Compound; Case; Method; Remark; Final-state energy with products adsorbed, relative to reactants at infinite separation [eV]
monoclinic HfO2(001) after amination to coverages of 3.8 nm⁻² bridging NH2 and 3.8 nm⁻² bridging OH; "reaction [C4H9S]* + HfCl4 → Cl* + [C4H9S]HfCl3 at a full inhibitor layer of butanethiol (bound by BuSH + NH2* → C4H9S* + NH3; 3.8 per nm²), less one molecule per cell,, surface cell area 1.06 nm²"; r2SCAN+rVV10; "not checked against measurements; in the adsorbed product the ligand only bridges to the surface; the slab has a lower form"; -1.31